Simulation summary

compound, symmetry, theory, result
TaNbO4, I41/a, an optimally tuned hybrid (PBE-based), tuned short-range exact-exchange mixing parameter 14.7 %; spread of the WF selected for tuning 4.83 Å²
Mg2Ag5Zn5, C2/m, r2SCAN+rVV10, net magnetic moment μ 0.00 μB per atom